DFT results

palladium in place of an titanium atom in amorphous TiSi, mean across local environments, one per site by PBEsol on r²SCAN geometries (remark: not checked against measurements; a learned potential made the glass; some hops differ from the host atom's; sites were chosen for an easy hop of the host's atom) → defect-pair binding energy with a neighbouring V_Ti (positive: attractive, negative: repulsive) 0.00 eV